HSE06 + spin-orbit coupling run on Ba₅B₄O₁₀F₂ (C2/c), p-type conduction (remark: The holes are so heavy that they may hop rather than move in bands, which the calculation assumes) finished: peak τ-scaled power factor σS²/τ at 300 K = 4.4 ×10¹⁰ W/(m K² s), peak τ-scaled power factor σS²/τ at 600 K = 5.2 ×10¹⁰ W/(m K² s), peak τ-scaled power factor σS²/τ at 900 K = 5.2 ×10¹⁰ W/(m K² s)